First-principles data

## AuNiSn, (001) film, about 12 Å thick, with Sb for the outermost Sn
DFT-LDA results
remark: doubtful
density of states within about 0.2 eV of the Fermi level: 0.777 states/eV per atom